Calculated properties

DFT-r2SCAN gives La3Co4Ge4 (I-43m) a C11 of 182 GPa, a C12 of 53.1 GPa and a C44 of 48.6 GPa. DFT-r2SCAN gives vanadium arsenide (V₃As₂) (P4/m) a C16 of 15.2 GPa.